crystal & system & theory & remark & result \\
\hline
pristine MgO (100) facet & C atom (bonded to 3 H and Al; one of 2 alike) of intact adsorbed AlMe2Cl, areal coverage of 0.71 per square nanometer & r²SCAN ΔSCF on r²SCAN+rVV10 geometries & not checked against measurements & C 1s BE shift from the vapor-phase Me2AlCl value for C with bonds to 3 H and Al -2.03 eV; initial-state part of the C 1s shift (relative to C bonded to 3 H and Al in gaseous AlMe2Cl) -1.02 eV; final-state (screening) part of the C 1s shift (relative to C bonded to 3 H and Al in gaseous AlMe2Cl) -1.01 eV \\
C2H6* → 2 CH3* on the Si-terminated (112) surface of tetragonal WSi2 & - & RPBE//rev-vdW-DF2 & not checked against measurements & ΔE_rxn (species adsorbed separately) -1.28 eV \\